When the reaction Si-O + HBr → Si-Br + H-O of one molecule with one Si-O bond in BPSG (Si28B6P4O75 model, Si:B:P = 14:3:2) (attack on Si bonded to 4 O, cleaving one typical 1.61 Å bond to O that bridges 2 Si at 150°) is calculated with transition-state theory on r2SCAN+rVV10 (remark: not checked against measurements; the glass is a bond-switching model; may be several orders of magnitude too high; rough, as the saddle's unstable mode wasn't resolved; no tunnelling or back reaction), the log10 of the rate constant in s⁻¹ from the pre-reaction complex at 25 °C is -24.8 and the base-10 logarithm of the per-bond reaction rate in s⁻¹ under equilibrium with the gas phase (p = 1 bar, T = 25 °C) is -26.3.
We ran PW6B95-D3(BJ)//ωB97X-D3(BJ) on the gas-phase insertion Al(CH3CH(CH3)O)(CH3)2 + GeH2 → Al(CH3CH(CH3)O)(GeH2CH3)(CH3) and found that its ΔH_rxn at 298 K is -163.2 kJ/mol.
We ran r2SCAN ΔSCF on r2SCAN+rVV10 geometries on a Zr atom (in C9H17N2Zr; bonded to 2 N and 5 C, and to F of the surface) of reacted ZrCp(NMe2)3 (split into C9H17FN2Zr (with F from the slab, with no bond to the surface) and C2H6N (on Si)) on F-terminated α-cristobalite SiO2(101) (4.9 F/nm²) (surface coverage 0.61 nm⁻²) (remark: its lab check passed, but had no case like this; its calibration, in a metal, may not carry over; other products may be lower; less sure for a transition metal in a compound) and found that its binding energy Eb of the zirconium 3d5/2 level with respect to the vacuum level of the surface without adsorbates (calibrated to one measured line) is 186.44 eV.
When the gas-phase protolysis Hf(N(CH3)2)3Cp + N2H4 → Hf(N(CH3)2)3(NH2NH) + CpH is calculated with PBE0-D3(BJ)//ωB97X-D3(BJ) (remark: the same calculation in ωB97M-V missed its lab check on transition metals' reaction enthalpies), the ΔH_rxn at 298 K is 54.7 kJ/mol.
When Al(CH3O)I2* → Al(CH3O)I* + I* on the Al-terminated D0₂₃ ZrAl3(110) surface is calculated with RPBE//rev-vdW-DF2 (remark: this method puts whole depositions too far uphill), the energy change of the surface reaction, each species adsorbed on its own is -0.13 eV.
We ran r2SCAN ΔSCF on r2SCAN+rVV10 geometries on a surface Pd atom (bonded to 9 Pd, and to 2 Si of the adsorbate; 0.1 Å above the adsorbate-free surface's top heavy atom) beside reacted Si2H6 (split into 2 × SiH (on Pd) and 4 × H (on Pd)) on bare Pd(111) (coverage 0.95 per nm²) (remark: its lab check passed, but had no case like this; other products may be lower) and found that its BE(Pd 3d5/2) relative to the Fermi edge with single-line experimental calibration is 336.56 eV, its XPS chemical shift of Pd 3d5/2 from the substrate component is 1.47 eV, its initial-state contribution to the Pd 3d5/2 core-level shift relative to the substrate peak is 0.91 eV and its final-state (screening) contribution to the Pd 3d5/2 binding energy shift from the substrate line is 0.56 eV.
We ran G0W0@ωB97X-D3(BJ)//ωB97X-D3(BJ) on gaseous N(OH) (name: hydroxonitrogen) (remark: not checked against measurements) and found that its BE of occupied level 7 (levels counted from the highest, degeneracies grouped) is 17.4 eV, its BE of occupied level 8 (levels counted from the highest, degeneracies grouped) is 18.9 eV, its BE of occupied level 9 (levels counted from the highest, degeneracies grouped) is 23.4 eV, its BE of occupied level 10 (levels counted from the highest, degeneracies grouped) is 25.1 eV, its BE of occupied level 11 (levels counted from the highest, degeneracies grouped) is 34.9 eV and its BE of occupied level 12 (levels counted from the highest, degeneracies grouped) is 35.9 eV.
We ran binary-encounter-Bethe (BEB) theory on G0W0 levels//ωB97X-D3(BJ) on gaseous GaFBr2 (name: dibromofluorogallium) (remark: this method missed its lab check) and found that its maximum of the total ionization cross section σ_ion(E) for electron collisions is 11.4 Å².
We ran r2SCAN+rVV10 + spin-orbit coupling on free-standing h-BN monolayer with an Zr adatom (remark: such values missed their lab check) and found that its (2+/+) charge transition level above the VBM is -1.63 eV, its ε(+2/+1) vs. vacuum is -7.67 eV, its (+/0) charge transition level above the VBM is 1.92 eV and its ε(+1/0) vs. vacuum is -4.12 eV.
We ran DFT-r2SCAN on Co1 Si2 Y1 [Cmcm, No. 63] and found that its lattice parameter along the a axis is 4.0245 angstrom, its unit-cell parameter b is 16.1672 angstrom and its lattice parameter c is 3.9589 angstrom.
When the reaction AlH(iPr-amd)* → AlH* + iPr-amd* on Al/Cu-terminated θ-CuAl2(101) (iPr-amd: N,N'-diisopropylacetamidinate) is calculated with harmonic transition-state theory on optB88-vdW//rev-vdW-DF2 (remark: the same calculation in rev-vdW-DF2 missed its lab check on barriers), the 200 °C forward rate constant, log10(k/s⁻¹) is 3.4, the 300 °C forward rate constant, log10(k/s⁻¹) is 4.9, the 400 °C forward rate constant, log10(k/s⁻¹) is 5.9 and the lg(k_rev/s⁻¹) at 300 °C, site-normalised, unit coverages is 8.8.
When Ag migration by the vacancy mechanism in HfC [Fm-3m] (on C's site, paired with a vacancy of C) is calculated with PBEsol on r2SCAN geometries (remark: not checked against measurements; activation energies built on it missed their lab check), the Em (3D) is 3.68 eV and the highest saddle-point energy for solute jumps, relative to the most stable solute–vacancy pair is 2.25 eV.
When the Li-B pair (LiGa–BGa) in Ga1 N1 (spin magnetic moments of 1 and 0 μB in charge states -1 and -2, respectively) is calculated with DFT-r2SCAN (remark: such barriers missed their lab check, and real ones can be far lower), the classical barrier for electron capture at charge state -1 (configuration-coordinate diagram) is 0.18 eV.
We ran DFT-HSE06 on V_Ge near the GeO2/Ge(001) interface (0.9 Å into the Ge from interface 1, at a site bonded to 2 Ge + 2 O) (remark: one site in one model; this method missed its lab check) and found that its one third of the trace of the 73Ge hyperfine tensor A, atom with the most spin, charge state -3 is -126.9 MHz.
When a surface Ta atom (bonded to H and 10 Ta; level with the adsorbate-free surface's top heavy atom; one of 4 alike) beside the adsorbed product of the step SiH3* → SiH2* + H* (earlier: SiH4 dissociates at its bond to H) on Ta(110) (clean surface) (surface coverage 0.81 nm⁻²) is calculated with r2SCAN+rVV10 (remark: the product may have lower forms), the r(Ta-H) is 2.02 angstrom, the lower end of the Ta–Ta bond-length range is 2.76 angstrom and the longest Ta–Ta bond length is 3.34 angstrom.
We ran transition-state theory with Eckart tunneling on PBE0-D3(BJ)//ωB97X-D3(BJ) on the gas-phase ligand exchange Ti(CH3)Cl3 + Al(N(CH3)2)3 → Ti(N(CH3)2)Cl3 + Al(N(CH3)2)2(CH3) (remark: not checked against measurements; overstated, as the saddle lies below the reactants; the pair may be trapped as a complex) and found that its log10 of the high-pressure-limit rate constant (cm³ molecule⁻¹ s⁻¹) at 100 °C is -15.5, its log10 of the high-pressure-limit rate constant (cm³ molecule⁻¹ s⁻¹) at 200 °C is -15.9, its log10 of the high-pressure-limit rate constant (cm³ molecule⁻¹ s⁻¹) at 300 °C is -16.1 and its log10 of the high-pressure-limit rate constant (cm³ molecule⁻¹ s⁻¹) at 400 °C is -16.2.